DFT results

| formula | space group | theory | remark | magnetic moment [μB/atom] |
|---|---|---|---|---|
| Zn5BeSe4Br4 | P222 | DFT-HSE06 | - | 0.00 |
| Sc2SeS2 | Immm | r²SCAN+rVV10 | - | 0.00 |
| Pd8Ge | I4/mmm | DFT-r2SCAN | - | 0.00 |
| CoGeTe | P21/c | r²SCAN+rVV10 | - | 0.00 |
| CsRbLuGaO4 | I-4 | r²SCANh | - | 0.00 |
| Lu6IrO12 | R-3 | DFT-r2SCAN | - | 0.00 |
| Ca3Y3Bi2Se4 | P-3m1 | rev-vdW-DF2 | - | 0.00 |
| CsTa(BO3)2 | R-3m | DFT-r2SCAN | - | 0.00 |
| Ti3P2Se | P63/mmc | DFT-r2SCAN | the magnetic order is undecided | 0.18 |
| Sc2SnSe6 | P-31m | r²SCAN+rVV10 | - | 0.00 |
| Hg6CdAs4Br6 | Pa-3 | r²SCAN+rVV10 | - | 0.00 |
| AcNbO4 | P21/c | DFT-r2SCAN | - | 0.00 |
| Cs2PdTe | Cmcm | DFT-HSE06 | - | 0.00 |
| strontium metavanadate | Pnma | DFT-r2SCAN | - | 0.00 |
| La2IrO6 | P21/c | DFT-r2SCAN | - | 0.00 |
| Li2Nb3N4 | R-3m | DFT-r2SCAN | - | 0.00 |
| Ba3Sc4O9 | R-3 | DFT-r2SCAN | - | 0.00 |
| BiP2O6 | Ccce | r²SCAN+rVV10 | - | 0.00 |
| VAg4Au4 | I4/mmm | DFT-r2SCAN | - | 0.00 |
| Na3Cu9Hf4Ti2O18 | C2 | DFT-r2SCAN | - | 0.00 |
| MoRuP | Pnma | DFT-r2SCAN | - | 0.00 |
| Ta2NiRuB4 | Cm | DFT-r2SCAN | - | 0.00 |
| Hf4Ta8BiSb2As | Pmm2 | DFT-r2SCAN | - | 0.00 |
| NpNbO6 | R-3 | DFT-r2SCAN | - | 0.00 |